Calculated properties

| compound | system | theory | remark | equilibrium charge state for E_F = E_VBM of a-Hf₀.₅Zr₀.₅O₂ [e] | q(E_F = E_CBM), a-Hf₀.₅Zr₀.₅O₂ [e] |
|---|---|---|---|---|---|
| interstitial hydrogen near the interface between amorphous Hf₀.₅Zr₀.₅O₂ and the underlying amorphous SiO₂ | 0.1 Å inside a-Hf₀.₅Zr₀.₅O₂ from interface 1, coordinated by 1 O (q = +1) or 1 Hf (q = -1) | r2SCAN | one site in one model; shallow levels aren't counted; includes a wider rearrangement of the stack; its depth differs with its charge | 1 | -1 |